Calculations on Co4Ni4CuRu5 in Pm with HSE06 (remark: doubtful: it includes the strain energy of another functional's geometry) yield an energy of mixing from Co2Ni2Cu3 and Co2Ni2Ru3 in the R3m structure of 19.76 meV/atom.
With r²SCAN+D3(BJ), we obtain for a ZnBeSe2(010) slab in #26 (13.2 Å thick film) a surface energy of 0.6 J/m².
Calculations on Cr substituting for Mn (next to 2 Fe, 8 Mn and 2 Pt) in Mn6FePt in P4/mmm (1 in 24) with PBEsol (remark: doubtful: the cells may be in different spin or electronic states, so their differences needn't come from the stated change) yield a lattice constant a of 3.578 Å, a lattice constant c of 7.100 Å, a mean distance from the doped site to its 12 nearest neighbours of 2.532 Å and a change in volume per atom of 0.389 %.
With PBEsol, we obtain for the neutral point defect V_N (site 1 of 2) in Al2NP in #156 (vs. pure elements, 32 atoms/cell) a defect formation energy of 4.4 eV.
Calculations on the point defect Ag_Sr in rock-salt strontia in #225 (1 out of 16) with vdW-DF2 yield a substitution energy of 5.8 eV.
With DD-RSH-CAM, we obtain for Al3GaAs3Sb in #38 a calculated widest gap near the Fermi level of 0.974 eV and a calculated gap between filled and empty levels of 0.974 eV.
With SevenNet-0+D3(BJ) (machine-learned potential), we obtain for Zn12Sb5As3O24 in #1 a bulk modulus of 22 GPa.
Calculations on the point defect Sc_Nb in Co2Nb in #227 (1 out of 8) with PBEsol yield a density of states within about 0.4 eV of the Fermi level of 1.451 states/eV per atom and a spin polarisation near the Fermi level of -5.17 %.
Calculations on the neutral point defect Rb_i in cubic rubidium nickel fluoride (30 atoms/cell) with PBEsol yield a largest shift of a host atom of 0.560 Å.
Calculations on the point defect Ta_Zr in BZO in #74 (1 out of 8) with MACE-MPA-0 (machine-learned potential) yield a substitution energy of 1.0 eV.
With PBEsol, we obtain for the point defect In_V in Pd3V in #221 (1 out of 8) a density of states within about 0.4 eV of the Fermi level of 0.925 states/eV per atom, a spin polarisation near the Fermi level of 64.95 % and a largest spin moment on one atom of 1.405 μB.
With PBEsol, we obtain for KHg2AlS4 in I222 a lowest optical phonon at the zone centre (negative if imaginary) of 34.92 cm⁻¹.
Calculations on the (0001) surface of RbMo3Se3 in P63/m (8.9 Å film) with PBEsol yield an ionization potential of 4.4 eV.
With LDA, we obtain for SnAg4Mg2GeSe8 in #5 (remark: doubtful: it includes the strain energy of another functional's geometry) an energy of mixing from MgAg2GeSe4 and MgAg2SnSe4 in the I-4 structure of 2.107 meV/atom.
With r²SCAN, we obtain for the point defect Ge_As (site 1 of 5) in ordered In0.25Al0.75As in #115 (with 3.12% germanium) (remark: doubtful) a net spin moment of the cell of 0.333 μB and a largest spin moment on one atom of 0.084 μB.
With r²SCAN+D3(BJ), we obtain for Ti2ZrHfS8 in #10 a hole mass (harmonic mean over directions) of 0.645 m_e and a median energy of the optical transitions of 3.020 eV.